At the HSE06 level, Zr2PbO2 (space group I4/mmm) shows an electronic DOS in a window of about ±0.4 eV centered on the Fermi energy of 0.371 states/eV per atom. According to PBEsol+DMFT, SnTiS2Se2 (space group P3m1, trigonal) has a max. long-lived d moment (PM state) of 0.021 Bohr magnetons and an instantaneous d-shell moment (maximum over sites) of 1.435 Bohr magnetons. At the r2SCAN+rVV10 level, PtZrSe3Te (space group P3m1, trigonal) (cell parameters taken from HfZrSe3Te) shows a mean nearest-neighbor separation of 2.646 Å and a Pt-site bond length averaged over the 6 nearest neighbours of 2.539 Å. According to HSE06+D3, Te2Se (space group P6_3mc, hexagonal) (+3% axial strain in the [1-100] direction) has a length of lattice vector c of 12.53 Å, a mass density of 6.127 g cm⁻³, a mean nearest-neighbor separation of 2.854 Å, a minimum first-shell distance around Te of 2.800 Å, a maximum distance from Te to its first-shell neighbors of 3.000 Å and a mean transverse strain ε_trans of -0.884 %. At the LDA level, K2ScSbS4 (space group P2/m, monoclinic) shows a hole effective mass mh* harmonically averaged over directions of 0.601 mₑ. At the PBEsol level, Ti2TaNbGe2 (space group P-4m2, tetragonal) shows an electronic DOS in a window of about ±0.2 eV centered on the Fermi energy of 0.586 states/eV per atom, an unscreened plasma energy averaged over polarisation directions of 3.899 eV, an intraband plasma energy for polarisation parallel to the basal plane of 4.339 eV, an unscreened plasma frequency along c of 2.821 eV, a directionally averaged resistivity–mean free path product of 14.99 10⁻¹⁶ Ω m² and a (ρλ)_ab of 13.05 10⁻¹⁶ Ω m². According to MACE-MPA-0 (machine-learned potential), lead(IV) sulfide (PbS2) (space group I4/mcm, tetragonal) (remark: without LO-TO splitting) has an ω_max(Γ) of 451 cm-1. At the PET-MAD-S 1.6 (machine-learned potential) level, monoclinic copper germanium sulfide (space group Cc, monoclinic) (remark: without LO-TO splitting) shows an ω_max(Γ) of 387 cm-1. At the optB88-vdW level, BeZnTe2 (space group P-4m2, tetragonal) (remark: doubtful: it includes the strain energy of another functional's geometry) shows a mixing enthalpy with respect to F-43m ZnTe and F-43m BeTe of 20.61 meV per atom. At the PET-OMat-S (machine-learned potential) level, AgSbSe (space group C2/m, monoclinic) (remark: without LO-TO splitting) shows an ω_max(Γ) of 178 cm-1. According to AM05, MgCd2ZnTe4 (space group R3m) has a ΔHf of -0.49 eV/atom. According to HSE12s, TaTiRu10 (space group Imm2) has a mean atomic volume of 13.7 Å³ per atom. At the HSE12 level, As2Se3 (space group C2/m) shows a calculated band gap Eg of 1.24 eV. Measurements on As2Se3 (amorphous) find an optical gap of 1.76 eV (300 K, liquid quenched). According to mBJ, Li4BaAs2 (space group R-3m, rhombohedral) has a hole effective mass mh* harmonically averaged over directions of 0.502 mₑ. According to r2SCAN+D3(BJ), Ti3S3Se2Te (space group R3, rhombohedral) (cell parameters taken from Hf3S3Se2Te) (remark: without LO-TO splitting) has an ω_max(Γ) of 309 cm-1. At the PET-MAD-S 1.6 (machine-learned potential) level, KNaSn2Bi2 (space group P4mm, tetragonal) shows a ΔHf of -0.19 eV/atom.